Compound, Space group, Case, Functional, Remark, Total energy with respect to the C2 configuration with 48% unlike-atom pairs [meV atom⁻¹]
In7P5As2, C2, C2 order with 52% unlike pairs, HSEsol, doubtful: it includes the strain energy of another functional's geometry, -0.332